Computed values

Formula; Space group; System; Functional; Remark; Result; measured
Ni6Ga4AlTl; I4/mmm; -; r2SCAN; -; "volumetric mass density 9.442 g/cm3; average nearest-neighbour interatomic distance 2.494 Å; length of lattice vector a 4.132 Å; cell parameter along the c axis 17.77 Å; average nearest-neighbor distance at the 14-coordinate Tl site 2.801 Å"; -
CaPr2S3; P-3m1; -; PBEsol; -; "volumetric mass density 5.138 g/cm3; average nearest-neighbour interatomic distance 2.809 Å; length of lattice vector a 3.961 Å; cell parameter along the c axis 9.947 Å; average nearest-neighbor distance at the 6-coordinate Pr site 2.834 Å"; -
HfTi2Fe; Immm; -; r2SCAN; -; "volumetric mass density 8.498 g/cm3; average nearest-neighbour interatomic distance 2.587 Å; length of lattice vector a 3.070 Å; unit cell dimension b 4.525 Å; cell parameter along the c axis 9.286 Å; average nearest-neighbor distance at the 8-coordinate Fe site 2.636 Å"; -
B7NSb6; R3; -; r2SCAN; -; "volumetric mass density 6.133 g/cm3; average nearest-neighbour interatomic distance 2.017 Å; length of lattice vector a 9.390 Å; cell parameter along the c axis 8.726 Å; average nearest-neighbor distance at the 4-coordinate Sb site 2.287 Å"; -
ordered Cd0.75Zn0.25Se; P-43m; -; r2SCAN; -; "volumetric mass density 5.474 g/cm3; average nearest-neighbour interatomic distance 2.542 Å; length of lattice vector a 6.018 Å; average nearest-neighbor distance at the 4-coordinate Cd site 2.652 Å"; -
CaYAgZn; F-43m; -; r2SCAN; -; "volumetric mass density 5.300 g/cm3; average nearest-neighbour interatomic distance 3.133 Å; length of lattice vector a 7.235 Å; average nearest-neighbor distance at the 8-coordinate Zn site 3.133 Å"; -
CsRbLiGaH6; P3m1; -; r2SCAN; -; "volumetric mass density 3.253 g/cm3; average nearest-neighbour interatomic distance 2.043 Å; length of lattice vector a 6.034 Å; cell parameter along the c axis 4.874 Å; average nearest-neighbor distance at the 6-coordinate Ga site 1.774 Å"; -
Be3Cd2STe4; Cm; -; HSE06; -; "volumetric mass density 5.287 g/cm3; average nearest-neighbour interatomic distance 2.413 Å; length of lattice vector a 21.48 Å; unit cell dimension b 4.070 Å; cell parameter along the c axis 5.903 Å; ∠(a, c) of the conventional cell 104.8 deg"; -
SnPb3Ge4Si4; P1; -; r2SCAN; -; "volumetric mass density 5.939 g/cm3; average nearest-neighbour interatomic distance 2.495 Å; length of lattice vector a 7.286 Å; unit cell dimension b 7.344 Å; cell parameter along the c axis 7.352 Å; average nearest-neighbor distance around Sn (CN = 4) 2.699 Å"; -
In4NP2As; P-4m2; -; r2SCAN; -; "volumetric mass density 5.410 g/cm3; average nearest-neighbour interatomic distance 2.444 Å; length of lattice vector a 4.068 Å; cell parameter along the c axis 11.32 Å; average nearest-neighbor distance at the 4-coordinate In site 2.485 Å"; -
Cs2SN2; R-3m; -; HSE06; -; "volumetric mass density 3.613 g/cm3; average nearest-neighbour interatomic distance 2.461 Å; length of lattice vector a 5.866 Å; cell parameter along the c axis 15.08 Å; average nearest-neighbor distance at the 14-coordinate S site 3.764 Å"; -
Cd3WN4; I-42m; -; r2SCAN; -; "volumetric mass density 7.848 g/cm3; average nearest-neighbour interatomic distance 2.016 Å; length of lattice vector a 4.999 Å; cell parameter along the c axis 9.772 Å; average nearest-neighbor distance at the 4-coordinate Cd site 2.255 Å"; -
Ta4WRe; P4/mmm; -; r2SCAN; -; "volumetric mass density 17.83 g/cm3; average nearest-neighbour interatomic distance 2.768 Å; length of lattice vector a 3.216 Å; cell parameter along the c axis 9.845 Å; average nearest-neighbor distance at the 8-coordinate Re site 2.760 Å"; -
CaInCrF6; P312; -; PBEsol; -; "volumetric mass density 3.441 g/cm3; average nearest-neighbour interatomic distance 2.044 Å; length of lattice vector a 5.631 Å; average nearest-neighbor distance at the 6-coordinate Cr site 1.916 Å"; -
ZrMo3S4Se2Te2; P1; -; r2SCAN+D3(BJ); -; "volumetric mass density 6.051 g/cm3; average nearest-neighbour interatomic distance 2.494 Å; length of lattice vector a 6.576 Å; unit cell dimension b 6.808 Å; cell parameter along the c axis 6.817 Å; average nearest-neighbor distance around Mo (CN = 6) 2.535 Å"; -
SnZnSeTe; Pm; -; PBEsol; -; "volumetric mass density 5.774 g/cm3; average nearest-neighbour interatomic distance 2.553 Å; length of lattice vector a 4.265 Å; unit cell dimension b 4.192 Å; cell parameter along the c axis 6.348 Å; ∠(a, c) of the conventional cell 98.19 deg"; -
zincblende ZnSe; F-43m; -; r2SCAN; -; "volumetric mass density 5.272 g/cm3; average nearest-neighbour interatomic distance 2.453 Å; length of lattice vector a 5.666 Å; average nearest-neighbor distance around Se (CN = 4) 2.453 Å"; density 5.266 g/cm³, a = 5.67 Å (zincblende, 300 K)
TaNi6Cd; P4/mmm; -; r2SCAN; -; "volumetric mass density 10.98 g/cm3; average nearest-neighbour interatomic distance 2.549 Å; length of lattice vector a 3.660 Å; cell parameter along the c axis 7.289 Å; average nearest-neighbor distance at the 12-coordinate Cd site 2.616 Å"; -
Mn2CoAl; F-43m; -3% biaxial strain in the (110) plane; r2SCAN; doubtful: the run may have ended in a false, metastable or unconverged electronic or spin state; "volumetric mass density 6.579 g/cm3; average nearest-neighbour interatomic distance 2.472 Å; distance from manganese to the closest atom in its first coordination shell 2.467 Å; distance from manganese to the furthest atom in its first coordination sphere 2.580 Å"; -
Cu2Hg2In2Te3S3; P1; -; r2SCAN; -; "volumetric mass density 6.303 g/cm3; average nearest-neighbour interatomic distance 2.449 Å; length of lattice vector a 7.339 Å; unit cell dimension b 7.374 Å; cell parameter along the c axis 7.377 Å; average nearest-neighbor distance around Te (CN = 4) 2.698 Å"; -
AuAgSn; Imm2; -; r2SCAN; -; "volumetric mass density 10.81 g/cm3; average nearest-neighbour interatomic distance 2.809 Å; length of lattice vector a 3.814 Å; unit cell dimension b 4.738 Å; cell parameter along the c axis 7.202 Å; average nearest-neighbor distance at the 4-coordinate Ag site 2.820 Å"; -
Co4Ni5PtCu2; I4/mmm; -; r2SCAN; -; "volumetric mass density 10.54 g/cm3; average nearest-neighbour interatomic distance 2.463 Å; length of lattice vector a 3.548 Å; cell parameter along the c axis 21.31 Å; average nearest-neighbor distance around Pt (CN = 12) 2.561 Å; average nearest-neighbor distance around Ni (CN = 12) 2.500 Å"; -
GaAl2P2N; Imm2; -; r2SCAN; -; "volumetric mass density 3.297 g/cm3; average nearest-neighbour interatomic distance 2.167 Å; length of lattice vector a 3.610 Å; unit cell dimension b 3.668 Å; cell parameter along the c axis 15.18 Å; average nearest-neighbor distance at the 4-coordinate N site 2.047 Å"; -
YPd; Cmcm; -; r2SCAN; -; "volumetric mass density 7.275 g/cm3; average nearest-neighbour interatomic distance 2.906 Å; length of lattice vector a 3.721 Å; unit cell dimension b 10.47 Å; cell parameter along the c axis 4.577 Å; average nearest-neighbor distance at the 9-coordinate Pd site 2.964 Å"; -